Relaxed structures from a DFT study of interstitial Mg in Al4Sb3As (P-43m)

They can include metastable forms and reference structures, such as a clean host or a free molecule. Learned potentials proposed many of the starting structures, and made any amorphous part.

A periodic cell (Al24As6MgSb18, charge +1, net moment 1 μB), relaxed in DD-RSH-CAM:
49
Lattice="-6.0351 -6.0351 6.0351 -6.0351 6.0351 6.0351 -6.0351 0 -12.0703" pbc="T T T"
Al -7.505 1.492 -7.519
As -5.982 0.109 -6.118
Sb -9.093 -2.988 -6.028
Sb -9.058 3.029 -6.031
Al -10.751 -4.679 -4.707
Al -7.393 -1.344 -4.703
Al -10.643 1.456 -4.603
Al -4.582 1.5 -4.601
Sb -3.045 0.003 -3.055
Sb -12.066 -2.989 -3.045
Mg -9.066 -3.013 -3.026
Sb -6.062 -2.989 -3.011
Sb -15.081 0.002 -3.005
Sb -9.064 0 -3.027
Sb -12.079 3.035 -3.031
Al -13.546 1.499 -1.454
Al -7.484 1.456 -1.45
Al -10.626 4.599 -1.469
Al -4.604 -1.407 -1.443
Al -10.734 -1.342 -1.352
Sb -9.036 -2.987 -0.027
As -6.031 0.033 -0.004
Sb -9.068 3.03 -0.024
As -12.147 0.11 0.064
Al -13.534 -1.438 1.45
Al -7.462 -1.41 1.437
Al -4.58 1.454 1.449
Al -10.622 1.491 1.463
Al -7.5 4.551 1.468
Sb -12.085 -3.001 3.011
Sb -6.047 -3.015 3.008
Sb -15.099 0.035 3.007
Sb -9.071 -0.004 3.001
Sb -3.018 -0.004 3.01
Sb -6.048 2.99 3.009
Al -7.514 -4.594 4.548
Al -4.588 4.551 4.545
Al -10.586 -1.484 4.586
Al -4.627 -1.41 4.577
Al -7.514 1.454 4.569
Al -13.412 1.357 4.689
As -6.119 5.939 5.941
Sb -9.028 -3.03 6.046
As -6.058 0.033 6.018
Sb -9.103 3.007 6.007
As -12.005 -0.096 6.106
Al -7.485 -1.408 7.456
Al -10.614 1.442 7.503
Al -7.538 4.552 7.462

A periodic cell (Al24As6MgSb18), relaxed in DD-RSH-CAM:
49
Lattice="-6.0351 -6.0351 6.0351 -6.0351 6.0351 6.0351 -6.0351 0 -12.0703" pbc="T T T"
Al -7.47 -1.4 -10.579
Al -10.595 -1.454 -7.432
Al -7.531 1.483 -7.45
As -12.078 -5.962 -5.978
Sb -9.034 -3.002 -5.98
As -6.069 0.076 -5.997
Sb -9.116 3.03 -5.997
As -12.013 -0.065 -5.922
Al -7.485 -1.39 -4.559
Al -4.586 1.498 -4.555
Al -10.618 -4.55 -4.53
Al -13.543 -1.456 -4.525
Al -10.626 1.45 -4.507
Sb -12.093 -3.017 -2.973
Sb -6.029 -2.988 -3.038
Sb -2.991 0.047 -3.017
Sb -12.086 3.042 -2.962
Sb -9.043 0.034 -2.944
Al -7.488 -4.508 -1.455
Al -16.683 -1.371 -1.372
Al -10.636 -1.45 -1.442
Al -13.555 1.452 -1.433
Al -7.548 1.562 -1.369
Al -10.676 4.659 -1.399
Mg -4.77 -1.218 -1.212
Sb -9.051 -2.96 0.036
As -12.154 -0.068 -0.039
Sb -9.11 3.119 0.076
As -6.219 0.248 0.22
Al -10.733 1.391 1.381
Al -7.39 4.737 1.388
Al -13.569 -1.46 1.483
Al -7.532 -1.374 1.525
Al -4.627 1.558 1.556
Sb -6.042 -2.957 3.046
Sb -3.049 0.028 3.049
Sb -12.083 -2.98 3.066
Sb -15.097 0.022 3.067
Sb -9.094 0.073 3.076
Al -9.142 3.147 3.122
Sb -6.086 3.111 3.11
Al -7.486 -4.537 4.613
Al -10.637 -1.397 4.62
Al -7.397 1.386 4.716
As -12.015 0.144 6
Sb -9.085 -2.982 6.065
Sb -8.996 3.043 6.065
Al -10.602 1.536 7.503
Sb -9.092 0.025 9.072

A periodic cell (Al24As6MgSb18, charge +1, net moment 1 μB), relaxed in HSE06:
49
Lattice="-6.0351 -6.0351 6.0351 -6.0351 6.0351 6.0351 -6.0351 0 -12.0703" pbc="T T T"
Al -7.462 -1.411 -10.633
Al -10.585 -1.485 -7.485
Al -7.515 1.455 -7.502
As -6.058 0.033 -6.053
Sb -9.103 3.007 -6.064
Sb -9.028 -3.03 -6.024
As -12.005 -0.096 -5.965
Al -10.615 -4.58 -4.586
Al -13.536 -1.484 -4.566
Al -7.486 -1.408 -4.614
Al -10.613 1.442 -4.567
Al -4.607 1.457 -4.603
Sb -12.083 -3.045 -3.026
Sb -6.031 -2.989 -3.045
Sb -9.046 0.002 -3.005
Sb -3.029 0 -3.027
Sb -12.083 3.021 -3.027
Al -10.623 -1.485 -1.49
Al -13.549 1.442 -1.488
Al -7.512 1.5 -1.455
Al -10.661 4.624 -1.459
Al -4.698 -1.343 -1.353
As -12.154 -0.096 -0.094
Sb -9.058 -3.006 0.005
Sb -9.093 3.047 0.007
As -6.112 0.11 0.064
Al -10.75 1.357 1.329
Al -7.394 4.69 1.333
Al -13.574 -1.484 1.428
Al -7.5 -1.439 1.45
Al -4.586 1.492 1.464
Sb -12.079 -3 3.004
Sb -6.05 -3.001 3.011
Sb -15.089 -0.004 3.01
Sb -9.063 0.035 3.007
Sb -3.036 -0.004 3.001
Mg -9.066 3.022 3.009
Sb -6.062 3.046 3.024
Al -7.484 -4.579 4.584
Al -10.625 -1.437 4.565
Al -13.541 1.492 4.55
Al -7.377 1.358 4.688
As -6.032 -6.002 6.031
Sb -9.068 -3.005 6.011
As -12.018 0.109 5.952
Sb -9.036 3.048 6.008
Al -10.616 1.501 7.47
Sb -9.08 0.003 9.015
Al -10.638 -1.407 10.626

A periodic cell (Al24As6MgSb18, charge +1, net moment 1 μB), relaxed in DD-RSH-CAM:
49
Lattice="-6.0351 -6.0351 6.0351 -6.0351 6.0351 6.0351 -6.0351 0 -12.0703" pbc="T T T"
Al -7.462 -1.41 -10.634
Al -10.586 -1.484 -7.484
Al -7.514 1.454 -7.501
As -6.058 0.033 -6.053
Sb -9.103 3.007 -6.064
Sb -9.028 -3.03 -6.024
As -12.005 -0.096 -5.965
Al -10.615 -4.581 -4.587
Al -13.535 -1.484 -4.567
Al -7.485 -1.408 -4.615
Al -10.614 1.442 -4.567
Al -4.608 1.456 -4.603
Sb -12.083 -3.045 -3.026
Sb -6.031 -2.989 -3.045
Sb -9.046 0.002 -3.005
Sb -3.029 0 -3.027
Sb -12.083 3.021 -3.027
Al -10.623 -1.484 -1.49
Al -13.549 1.442 -1.487
Al -7.511 1.499 -1.454
Al -10.662 4.625 -1.459
Al -4.699 -1.342 -1.352
As -12.154 -0.096 -0.094
Sb -9.058 -3.006 0.005
Sb -9.093 3.047 0.007
As -6.112 0.11 0.064
Al -10.751 1.356 1.328
Al -7.393 4.691 1.332
Al -13.573 -1.483 1.427
Al -7.499 -1.438 1.45
Al -4.587 1.491 1.463
Sb -12.079 -3 3.004
Sb -6.05 -3.001 3.011
Sb -15.089 -0.004 3.01
Sb -9.063 0.035 3.007
Sb -3.036 -0.004 3.001
Mg -9.066 3.022 3.009
Sb -6.061 3.046 3.024
Al -7.484 -4.58 4.585
Al -10.626 -1.436 4.566
Al -13.54 1.492 4.551
Al -7.377 1.357 4.688
As -6.032 -6.002 6.031
Sb -9.068 -3.005 6.011
As -12.018 0.109 5.952
Sb -9.036 3.048 6.008
Al -10.617 1.5 7.469
Sb -9.08 0.003 9.015
Al -10.639 -1.407 10.627
